Computed values

compound, symmetry, case, functional, remark, result
orthorhombic NiYSi, Pnma, "r2SCAN-relaxed structure, b < a < c", PBEsol + Boltzmann transport with a constant mean free path, the same calculation in r2SCAN missed its lab check; so anisotropic that a polycrystal's value can lie far from the mean, ordinary Hall coefficient for B ∥ a and ω_cτ ≪ 1 at 295 K (R_H < 0 for electrons) 4.47 ×10⁻¹⁰ m³/C; low-field ordinary Hall constant at 295 K for a field applied along the b direction (positive if hole-like) -1.17 ×10⁻¹⁰ m³/C; initial slope dρ_H/dB of the ordinary Hall resistivity at 295 K for B ∥ c (negative if electron-like) 2.88 ×10⁻¹⁰ m³/C; direction-averaged ordinary low-field Hall coefficient R_H at 295 K (negative for electrons) 2.06 ×10⁻¹⁰ m³/C
orthorhombic Ru3Y2Ge5, Ibam, "r2SCAN-relaxed structure, c < a < b", HSE06 + Boltzmann transport with a constant mean free path, "the same calculation in r2SCAN missed its lab check; this method found a gap on its coarse mesh, which may be false; the mean Hall coefficient's sign depends on the scattering that is assumed; so anisotropic that a polycrystal's value can lie far from the mean", ordinary Hall coefficient for B ∥ a and ω_cτ ≪ 1 at 295 K (R_H < 0 for electrons) -48.5 ×10⁻¹⁰ m³/C; low-field ordinary Hall constant at 295 K for a field applied along the b direction (positive if hole-like) 2.86 ×10⁻¹⁰ m³/C; initial slope dρ_H/dB of the ordinary Hall resistivity at 295 K for B ∥ c (negative if electron-like) -5.79 ×10⁻¹⁰ m³/C; direction-averaged ordinary low-field Hall coefficient R_H at 295 K (negative for electrons) -17.1 ×10⁻¹⁰ m³/C
filled skutterudite Fe4LaP12, -, r2SCAN-optimized geometry, HSE06 + Boltzmann transport with a constant relaxation time, the same calculation in r2SCAN missed its lab check on Hall coefficients for a constant mean free path, "normal Hall coefficient at 295 K (low field, negative for n-type conduction) 1.35 ×10⁻¹⁰ m³/C"
δ-NbH2, -, -, PBEsol + Boltzmann transport with electron-phonon scattering, the same calculation in r2SCAN missed its lab check on Hall coefficients for a constant mean free path, "normal Hall coefficient at 295 K (low field, negative for n-type conduction) -1.71 ×10⁻¹⁰ m³/C; Hall mobility limited by electron-phonon scattering at T = 295 K 16 cm²/Vs"